Simulation summary

- HfZrMo2W2 in Imm2: SevenNet-0 (machine-learned potential) transverse speed of sound in a polycrystal 1.835 km/s, elastic Debye temperature 234.0 K
- ordered CoAl0.75Ga0.25 in Im-3m: PET-OMat-S (machine-learned potential) transverse speed of sound in a polycrystal 3.631 km/s, elastic Debye temperature 530.9 K
- Zr4Co4Bi3Sb in P-43m: PET-OMat-S (machine-learned potential) transverse speed of sound in a polycrystal 2.770 km/s, elastic Debye temperature 338.0 K
- SrCaOsH6 in F-43m: MACE-MPA-0+D3(BJ) (machine-learned potential) transverse speed of sound in a polycrystal 2.763 km/s, elastic Debye temperature 407.6 K
- Y3Th in Pm-3m: PET-MAD-S 1.6 (machine-learned potential) transverse speed of sound in a polycrystal 1.707 km/s, elastic Debye temperature 177.3 K
- ordered Ta0.75Nb0.25P in C2: PET-MAD-S 1.6 (machine-learned potential) transverse speed of sound in a polycrystal 3.148 km/s, elastic Debye temperature 415.1 K
- Ba4S3O in Pm-3m: PBEsol transverse speed of sound in a polycrystal 2.450 km/s, elastic Debye temperature 262.5 K
- Al2GaN3 in Cmc2_1: PBEsol transverse speed of sound in a polycrystal 5.187 km/s, elastic Debye temperature 777.1 K
- Zr4Ni3PdSn4 in P-43m: PBE transverse speed of sound in a polycrystal 2.954 km/s, elastic Debye temperature 360.3 K
- SiC7 in P-43m: WC transverse speed of sound in a polycrystal 10.03 km/s, elastic Debye temperature 1714 K
- Re2CrMoO12 in I4/mmm: PBEsol transverse speed of sound in a polycrystal 4.498 km/s, elastic Debye temperature 637.5 K
- Hf3ZrTi2N6 in Pm: PET-OMat-S (machine-learned potential) transverse speed of sound in a polycrystal 3.727 km/s, elastic Debye temperature 552.6 K